DFT results

Calculations on Al3NAs2 (#119) (P = 4 GPa) with PET-OMat-S+D3(BJ) (machine-learned potential) yield an average volume per atom of 16.9 Å³ per atom.

Calculations on ZnW2Si3 (#99) with DFT (PBEsol) yield a minimum optical phonon frequency ω_min at the Γ point (imaginary modes negative) of 125.8 1/cm, a basal-plane resistivity due to electron-phonon scattering at 300 K of 79.66 μΩ cm, a phonon-limited resistivity along the c axis at 300 K of 118.5 μΩ cm, an electron-phonon interaction constant lambda of 1.063 and an electronic MFP λ_e (T = 300 K) of 1.564 nm.

Calculations on AlZn2PdY (#44) with HSE06 hybrid DFT yield a density of states within about 0.2 eV of the Fermi energy of 0.443 states/eV per atom, an isotropic shear modulus μ (Hill approximation) of 25.50 GPa, an isotropic Young's modulus in the Voigt–Reuss–Hill (VRH) scheme of 69.68 GPa, a Poisson's ratio (Hill) of 0.366, a v_L (polycrystal) of 4.365 km s⁻¹ and an aggregate shear-wave velocity V_S of 2.006 km s⁻¹.

With vdW-DF-C09, we obtain for PtTe2 (P-3m1) (remark: doubtful) a mean magnitude of the group velocity on the Fermi surface of 5.536 10⁵ m/s.

With r2SCAN meta-GGA, we obtain for SnSi3 (#8) a minimum optical phonon frequency ω_min at the Γ point (imaginary modes negative) of 62.04 1/cm.

Calculations on In5CuS4Se4 (#111) with DFT (PBEsol) yield an isotropic shear modulus μ (Hill approximation) of 17.43 GPa, an isotropic Young's modulus in the Voigt–Reuss–Hill (VRH) scheme of 44.31 GPa, a C11 of 45.69 GPa, a C12 of 27.60 GPa and a C13 of 24.60 GPa.

With DFT (PBEsol), we obtain for Nb2GaInMg4N8 (#6) a B_0 of 136 GPa.

Calculations on Zr2GeN (#194) with WC yield a density of states within about 0.2 eV of the Fermi energy of 0.430 states/eV per atom.

With PBEsol0, we obtain for GeF4 (I-43m) (at 6 GPa) a calculated minimum direct band gap of 8.611 eV.

With DFT-LDA, we obtain for Ag2TeI6 (#148) a B_0 of 23 GPa.

Calculations on ScTaO4 (scandium tantalate) (#119) (-0.75% axial strain in the [001] direction) with r2SCAN meta-GGA (remark: without LO-TO splitting) yield a maximum zone-center phonon frequency (no LO-TO splitting) of 689 1/cm.

With MACE-MPA-0 (machine-learned potential), we obtain for Sc4Ca3O9 (#146) (remark: without LO-TO splitting) a maximum zone-center phonon frequency (no LO-TO splitting) of 679 1/cm.